When monoclinic Si2SSe3 (space group Cm) is calculated with AFQMC, the cohesive energy (E_coh) is 3.967 eV per atom.